DFT results

crystal & space group & method & result \\
\hline
Rb$_{2}$HgPdF$_{6}$ & P4/mbm & DFT-r2SCAN & density 5.80 g/cm³; energy above competing phases 4 meV/atom; cohesive energy 3.29 eV/atom \\
K$_{3}$Nb$_{3}$O$_{6}$(BO$_{3}$)$_{2}$ & P-62m & DFT-r2SCAN & density 3.85 g/cm³; energy above competing phases -10 meV/atom; cohesive energy 6.16 eV/atom \\
LiLaO$_{2}$ & Pnma & DFT-PBE & density 4.97 g/cm³; energy above competing phases 21 meV/atom; cohesive energy 5.83 eV/atom \\
Ni4N & Pm-3m & DFT-r2SCAN & density 8.16 g/cm³; energy above competing phases 94 meV/atom \\